[WC] SnBiSbSe4, sheet (remark: doubtful): E_vac − E_VBM = 5.54 eV